First-principles data

non-crystalline In–Ga–Zn oxide with [In]:[Ga]:[Zn] = 1:2:1, Ga atom (bonded to 4 O at 1.82 to 1.85 Å), defect-free, melt-quenched sample 7
functional: HSE06 on r2SCAN geometries
remark: such values missed their lab check; a learned potential made the glass
⁷¹Ga quadrupole coupling constant (C_Q): -12.3 MHz

(2×1)-reconstructed Si(100) surface with one Si–OH and one Si–H per dimer, all Si–OH on the same side of the row, N atom (in a molecule with no bond to the surface; bonded to 2 C; accepting an H bond from O) of intact adsorbed imidazole, surface coverage 0.85 nm⁻²
functional: HSE06 ΔSCF on r2SCAN+rVV10 geometries
remark: the surface is metastable, as it has a lower form
N 1s core-level binding energy (CLBE, from the surface's pre-adsorption vacuum level, aligned to one measured peak): 404.24 eV

non-crystalline In–Ga–Zn oxide with [In]:[Ga]:[Zn] = 4:1:1, O atom (bonded to 2 In and 1 Ga; 3.78 Å from the defect) at an O vacancy with one H 2.9 Å away (charge -1; as H on metal; the missing O was bonded to 3 In and 1 Zn; the metals nearest to the vacant site are In at 1.9 Å, In at 2.1 Å, Zn at 2.2 Å, In at 2.2 Å and In at 3.6 Å)
functional: HSE06 on r2SCAN geometries
remark: such values missed their lab check; a learned potential made the glass; it may ionize in a larger cell; metals trap two of the electrons, and in HSE06 such forms are almost never as stable as charge +1
¹⁷O NMR quadrupolar coupling parameter C_Q: 3.40 MHz

alpha-cristobalite SiO2 (101) surface carrying 4.9 × 10¹⁴ single silanols/cm², band of the O-C stretch of CH3 bonded to O (2 modes per cell) at the reacting site after the step O-H* + SiPh(OMe)3 → O-SiPh(OMe)2* + MeOH, 1.6 nm² surface cell
functional: PBEsol
remark: such values missed their lab check in r2SCAN+rVV10; another conformer than in r2SCAN+rVV10; the product may have lower forms
harmonic freq. (intensity-weighted avg.): 1081 cm-1

subsurface B interstitial in Rh(110), B: 1.6 at./nm², strongest-binding site ≤ 2.15 Å deep
functional: rev-vdW-DF2
remark: this method missed its lab check on pure metals; a host atom moved far off its site
energy of absorption per B atom from BH3 gas with release of 3/2 H2 gas (negative if exothermic): -1.35 eV
energy relative to adsorbed B: 0.46 eV

a-GaZnO (Ga:Zn = 2:1), O atom (bonded to 3 Ga; 3.11 Å from the defect) at an O vacancy (charge +2; the missing O was bonded to 2 Ga and 1 Zn; nearest metals Zn at 2.4 Å, Ga at 2.5 Å, Ga at 2.8 Å, Ga at 2.9 Å and Zn at 3.3 Å)
functional: HSE06 on r2SCAN geometries
remark: such values missed their lab check; a learned potential made the glass; the sign means little, as η is near 1
¹⁷O NMR quadrupolar coupling parameter C_Q: 4.29 MHz

tetragonal lead titanate, lithium at the lead position
functional: r2SCAN with HSE06 band edges
remark: this method missed its lab check
highest stable charge state: 0.00 e
lowest stable defect charge state: -1 e

gallium phosphide (F-43m, No. 216), Ga vacancy at the P-type core of the pure-edge Lomer dislocation, Burgers vector 1/2⟨110⟩, line along ⟨110⟩, glide plane (001), core structure: 5/7 ring, one defect per 15.4 Å of line
functional: r2SCAN
remark: this method missed its lab check in Si; may be much too strong, as the cell's other dislocations add to the shear; includes the potential of a charged line, which depends on the cell; the crystal between the cell's cores is strongly sheared
segregation energy to the dislocation with E_F at VBM + 0.34 eV, sign chosen so that positive means attraction: 1.82 eV
segregation energy to the dislocation with E_F at VBM + 1.14 eV, sign chosen so that positive means attraction: 2.21 eV

amorphous HfO2 with 6.7 OH per 100 Å², then with 3.3 OH per 100 Å² replaced by Cl, recoil ejection of HfCl from the surface, outward-normal kick to the whole HfCl group incl. shared ligands, 5 Hf-O, 1 Hf-Cl and 1 Cl-Hf bonds to the surface, Hf 3.39 Å below the highest atom, 1.19 nm² cell, 0 K
functional: r2SCAN molecular dynamics
remark: not checked against measurements; may be off, as the trajectory didn't conserve energy well; it passes close to another atom; a learned potential made the glass; the threshold for a recoil of one of its atoms alone could be quite different
threshold kick energy for the Hf to escape as HfCl2(OH)2: 13.9 eV

a-InZnO (In:Zn = 1:1), In atom (with a share of the trapped electrons; neighbours O at 2.10, 2.13, 2.15 and 2.26 Å; nearest metal In at 2.67 Å; 4.56 Å from the defect) at interstitial H (charge -1; as a hydroxyl; nearest metals In at 2.6 Å, Zn at 2.6 Å, In at 2.6 Å, In at 2.9 Å and Zn at 2.9 Å)
functional: LAK ΔSCF on r2SCAN geometries
remark: not checked against measurements; a learned potential made the glass; metals trap two of the electrons, and in HSE06 such forms are almost never as stable as charge +1; includes a lasting rearrangement of the glass; without the cell's charged background, about 0.2 eV higher per unit of positive charge
ΔBE(In 3d) relative to the In mean in the defect-free film: -0.36 eV

the reaction MoOCl3* → MoOCl2* + Cl* on Si-terminated Mo5Si3(110)
functional: harmonic transition-state theory on r2SCAN+rVV10//rev-vdW-DF2
remark: the same calculation in rev-vdW-DF2 missed its lab check on barriers; a bond is so stretched that an adsorbate may be little more than its pieces; the barrier may be too low, as DFT didn't follow the whole path
decadic logarithm of the forward rate coefficient in s⁻¹ at 200 °C: 10.6
decadic logarithm of the forward rate coefficient in s⁻¹ at 300 °C: 11.0
decadic logarithm of the forward rate coefficient in s⁻¹ at 400 °C: 11.2

bare TiN(100), ordered monolayer of the sulfonic acid C18H38O3S (R-SO3H → RSO3* + ½ H2, R = octadecyl), 4.48 molecules per nm², 2 per cell
functional: rev-vdW-DF2
tail gauche bond count: 0 per cell
average number of bonds between adsorbate and surface, N_b: 2 per molecule
mean d(O_mol–Ti_surf): 2.08 Å